DFT results

PBEsol+D3(BJ) predicts that La4Sn3 [I-43d] has a DOS within ~0.4 eV of E_F of 0.701 states/eV per atom.